Computed values

(010)-oriented Sr$_6$SeTe$_5$ surface in C2/m, no. 12, d$_{slab}$ = 6.9 Å
functional: hybrid DFT (HSE06)
specific surface energy: 0.63 J m-2

WIrNi4 in F-43m
functional: DFT-PBEsol
DOS within ~0.4 eV of E$_F$: 1.039 states/eV per atom

caesium bromide, thin (10-10)-oriented layer, ~13 Å thick, outermost Cs replaced by Tl
functional: hybrid DFT (HSE06)
calculated energy band gap: 4.34 eV

(100)-oriented AuCuZn$_2$ surface in Pmmn, no. 59, d$_{slab}$ = 8.8 Å
functional: PET-OMAD-S (machine-learned potential)
specific surface energy: 1.03 J m-2